HSE06 gives the (001) surface plane of BiAsS3 (Pnma) (film thickness 13.0 Å) an EA of 4.4 eV.
rVV10 predicts that an isolated sheet of GaCl (C2/m) (3-layer slab) has an EA of 4.8 eV.
BEEF-vdW gives an isolated sheet of ordered PtS0.75Se1.25 (remark: doubtful) an EA of 4.4 eV.
r2SCAN+D3(BJ) predicts that the (010) surface plane of SrV2O6 (C2/m) (film thickness 5.4 Å) has an EA of 4.3 eV.